Calculated properties

| Formula | Case | Method | Average In–F bond length [Å] | Average In–O_w bond distance [Å] | Count of donated hydrogen bonds to outer-sphere water | Number of hydrogen bonds accepted from outer-sphere water molecules |
|---|---|---|---|---|---|---|
| [InF2(H2O)4]⁺ in aqueous solution | octahedral, S = 0 | B3LYP-D4/C-PCM with 12 explicit outer waters | 2.124 | 2.191 | 8 | 5 |